| Compound | Symmetry | Method | Remark | Energy of formation [eV per atom] | expt. |
|---|---|---|---|---|---|
| Ga2Rb2SiGe | No. 187 | MACE-MPA-0 (machine-learned potential) | - | -0.13 | - |
| Pd2BaP4 | No. 139 | GGA-PBEsol | - | -0.74 | - |
| HgZnSe2 | Pmn21 | GGA-PBEsol | - | -0.42 | - |
| CuAu2PSe4 | No. 82 | MACE-MPA-0 (machine-learned potential) | - | -0.02 | - |
| MgAg5Ca | No. 119 | r²SCAN | - | -0.20 | - |
| germanium oxide | No. 14 | r²SCAN | - | -1.74 | GeO2 (phase not stated): formation enthalpy -580 kJ/mol, or -2.004 eV/atom (298 K) |
| Pb4S3Se3Te2 | No. 156 | r²SCAN | doubtful: it includes the strain energy of another functional's geometry | -0.12 | - |
| Sc2Co2RuIr | C2/m | MACE-MPA-0 (machine-learned potential) | - | -0.49 | - |
| AgLi2PS4 | No. 121 | HSE | doubtful: it includes the strain energy of another functional's geometry | -0.79 | - |
| Ag2Ni3Ba | No. 191 | GGA-PBEsol | - | 0.11 | - |
| HfTaIr4Zn2 | P4/mmm | HSE | doubtful: it includes the strain energy of another functional's geometry | -0.80 | - |
| Mg5PbSe6 | No. 12 | SCAN+rVV10 | - | -1.25 | - |
| Al5Sb3Te3 | No. 25 | GGA-PBEsol | - | -0.23 | - |
| Ni2RuW | No. 123 | HSE | - | 0.05 | - |
| Zn3BeSe4 | No. 160 | AM05 | doubtful: it includes the strain energy of another functional's geometry | -0.66 | - |
| GaYSi2O7 | No. 5 | SCAN | doubtful: it includes the strain energy of another functional's geometry | -3.08 | - |